Calculated properties

clean monoclinic HfO₂(1̄11) surface, etch step *HfF + HF(g) → *HfF-F + H (on 1 O), where F is shared with Hf (HF splitting its H-F bond; once the site has reacted with 1 HF), simulation cell with a 1.31 nm² cross-section parallel to the surface | r2SCAN+rVV10 (remark: the saddle covers only a later part of the step) | interatomic Hf-F distance in the activated complex (bond made by the reaction) 2.70 Å | F-H separation at the saddle point (bond broken in the reaction) 1.91 Å | lower bound on the imaginary frequency of the first-order saddle point 85 cm-1